DFT results

Formula; Space group; Case; experiment; Method; Remark; Result
tetragonal BAlP2; P-4m2; Hg replacing Al, 1 in 8; -; PBEsol+D3(BJ); -; "calculated widest gap near the Fermi level 0.288 eV; calculated gap between filled and empty levels 0.000 eV"
cubic Laves phase Ir2Sc; -; Zr replacing Sc, 1 in 8; -; PBE; -; density of states within about 0.4 eV of the Fermi level 0.809 states/eV per atom
cubic LaH3; Fm-3m; -; -; PBE; doubtful; density of states within about 0.2 eV of the Fermi level 0.024 states/eV per atom
monoclinic Sn2PbO3; P2_1/m; -; -; LDA; doubtful: the gap is so narrow that the bands may be crossed or inverted; calculated band gap 0.03 eV
hexagonal Mo2WTaSe8; P-6m2; neutral H interstitial defect, 36-atom cell; -; PBE+D3(BJ); -; largest shift of a host atom 0.099 Å
CaKCO3F; -; slab cut parallel to the (11-20) plane, about 8 Å thick, with Se for the outermost O; -; r2SCAN+rVV10; -; electron affinity 2.04 eV
orthorhombic MoWP2I2; Pmc2_1; -; -; optB86b-vdW; -; energy of formation -0.08 eV per atom
tetragonal Ti2ZrN3(110) surface; I4/mmm; 4.4 Å film; -; PBE; doubtful: it includes the strain energy of another functional's geometry; surface energy 1.34 J/m²
galena (PbS); Fm-3m; (001) surface plane, 14.7 Å film; PbS (Fm-3m): ionisation energy 5 eV (photoemission threshold); HSE06@PBE; -; ionization potential 4.46 eV
MgO2; Pa-3; Cl substituting for O, 12.5% Cl; -; HSE06@PBE; -; "calculated gap between filled and empty levels 2.698 eV; net spin moment of the cell 1 μB; largest spin moment on one atom 0.361 μB"
ZrTaIr2Si2; Pmn21; neutral Zr vacancy, 24-atom cell; -; PBE; -; density of states within about 0.4 eV of the Fermi level 0.564 states/eV per atom
cubic SrTiO3; Pm-3m; neutral Sr-on-Ti antisite, 35-atom cell; -; PBE; -; "mean outward shift of the defect site's first shell of neighbours 0.240 Å; largest shift of a host atom 0.464 Å"